First-principles data

* diamond cubic Si (Fd-3m), Vac_{Si}, charge -1, spin 1/2, about C2v symmetry, nucleus: Si with 4 Si at 2.36 to 2.37 Å, 6.12 Å from the atom with the most spin, mean of 2 alike: DD-PBE0 on HSE06 geometries (remark: not the lowest state that a search found; the ground state is unsure) net spin on the atom (in its Voronoi cell) 0.014 electrons